DFT results

## γ-CuI (110) surface in F-43m, 14.8 Å thick layer
SevenNet-l3i5 (machine-learned potential) results
surface energy: 0.1 J/m²

## CGeSi$_2$ (11-20) surface in R3m, 6.7 Å thick layer
MACE-MPA-0 (machine-learned potential) results
surface energy: 0.7 J/m²

## ordered Hf$_{0.5}$Ti$_{0.5}$Ge$_{0.5}$Si$_{1.5}$ (100) surface in C2, 6.5 Å thick layer
DFT-PBE results
surface energy: 1.7 J/m²

## In$_2$Ir (010) surface in Fddd, 10.0 Å thick layer
MACE-MPA-0 (machine-learned potential) results
surface energy: 0.8 J/m²

## WMoSi2 in P-3m1, (10-10) surface, 8.1 Å film
PET-OMAD-S (machine-learned potential) results
surface energy: 2.3 J/m²

## Al$_5$N$_6$Sc (010) surface in C2/m, 4.4 Å thick layer
DFT (r2SCAN) results
surface energy: 4.0 J/m²

## CuFeOSe (11-20) surface in P3m1, 5.2 Å thick layer
PET-OMat-S (machine-learned potential) results
remark: not the ground state
surface energy: 0.4 J/m²

## ScTaPd2Sn2 in R3m, (11-20) surface, 6.7 Å film
DFT-PBE results
surface energy: 1.6 J/m²

## Cu$_2$Ti (001) surface in Cmcm, 8.7 Å thick layer
DFT (LDA) results
surface energy: 2.0 J/m²

## ordered Mg$_{0.25}$Zn$_{0.75}$O (11-20) surface in P3m1, 4.9 Å thick layer
PBE+D3(BJ) results
remark: doubtful: it includes the strain energy of another functional's geometry
surface energy: 1.6 J/m²

## AgInLi$_2$ (110) surface in F-43m, 6.9 Å thick layer
DFT (r2SCAN) results
remark: doubtful: it includes the strain energy of another functional's geometry
surface energy: 0.8 J/m²

## Al$_2$CuIr (110) surface in Cmme, 4.3 Å thick layer
PET-OMat-S (machine-learned potential) results
surface energy: 1.6 J/m²

## LaNiBN in P4/nmm, (001) surface, 14.9 Å film
DFT-PBEsol results
surface energy: 1.0 J/m²

## face-centered tetragonal In (001) surface, 13.9 Å thick layer
MACE-MPA-0 (machine-learned potential) results
remark: doubtful
surface energy: 0.4 J/m²
expt.: In (I4/mmm): mean surface energy 0.674 J/m² (high temperature, near melting point)

## C54 Ge$_2$Ti (001) surface, 8.8 Å thick layer
DFT (LDA) results
remark: doubtful: it includes the strain energy of another functional's geometry
surface energy: 1.9 J/m²

## NbSiAs in P4/nmm, (100) surface, 8.8 Å film
DFT-PBE results
surface energy: 1.8 J/m²

## NiPt (11-20) surface in R-3m, 9.5 Å thick layer
MEAM (force field) results
surface energy: 2.1 J/m²

## HfSiO4 in I41/amd, (110) surface, 4.6 Å film
PW91 results
remark: doubtful: it includes the strain energy of another functional's geometry
surface energy: 1.2 J/m²

## hcp Ag (0001) surface, 7.1 Å thick layer
DFT (LDA) results
remark: doubtful: it includes the strain energy of another functional's geometry
surface energy: 1.2 J/m²
expt.: Ag (Fm-3m): mean surface energy 1.14 J/m²

## Al$_5$CoNi (010) surface in Cm, 5.6 Å thick layer
DFT-PBEsol results
surface energy: 1.4 J/m²

## galena (PbS) in Fm-3m, (001) surface, 8.9 Å film
TPSS results
remark: doubtful: it includes the strain energy of another functional's geometry
surface energy: 0.2 J/m²

## ordered Mg$_{0.5}$Zn$_{0.5}$O (110) surface in P4/mmm, 8.5 Å thick layer
PET-OMAD-S (machine-learned potential) results
surface energy: 0.8 J/m²

## alpha-quartz O$_2$Si (0001) surface in P3$_1$21, 5.5 Å thick layer
DFT-PBE results
surface energy: 2.2 J/m²
expt.: O2Si (quartz, P3121): mean surface energy 0.78 J/m² (powder)

## cubic NSc (001) surface, 8.9 Å thick layer
PW91 results
remark: doubtful: it includes the strain energy of another functional's geometry
surface energy: 1.2 J/m²